Computed values

At the r2SCAN+rVV10 level, the band of the umbrella of CH3 bonded to Si (3 modes per cell) at the reacting site before the step O-SiMe3* + GaMe3 → O-GaMe2* + SiMe4 (earlier: SiMe3(NMe2) binds at O-H and loses NMe2 as HNMe2) on SiO₂(101) (α-cristobalite, 4.9 single silanols/nm²) (simulation cell of 1.6 nm²) (remark: not checked against measurements) shows an infrared band strength per cell for out-of-plane polarisation of 18 km/mol.